Simulation summary

* TaW2CN2 [P-6m2]: PET-MAD-S 1.6 (machine-learned potential) elastic stiffness c44 170.1 GPa, Poisson's ratio (Voigt–Reuss–Hill average) 0.255, speed of sound (longitudinal, polycrystalline) 5.771 km s⁻¹, transverse elastic wave velocity in the polycrystal 3.308 km s⁻¹, ΘD (elastic) 499.7 K